Calculated properties

GaN/SiO2 heterostructure formed on the polar surfaces of GaN, O atom (bonded to 1 Si at 1.58 Å and 1 Ga at 1.81 Å with an angle of 133°; 2.9 Å from the defect's centre; 3.2 Å into the amorphous SiO2 from the interface at the N face (000-1) of GaN) at interstitial H (charge -1; 4.0 Å into the amorphous SiO2 from the interface at the N face (000-1) of GaN) in a stack by HSE06 ΔSCF (remark: atoms' shifts narrowly missed their lab check; one small model of the interface; atoms move off their sites; not converged with the cell's size) -> O 1s chemical shift relative to the same atom in the absence of the defect -0.59 eV
gas-phase ion-pair formation e⁻ + GaBr3(NHMe2) → GaBr2(NHMe2)⁺ + Br⁻ + e⁻ by CCSD(T)//ωB97X-D3(BJ) (remark: not checked against measurements) -> reaction threshold energy from thermochemistry at 0 K 6.89 eV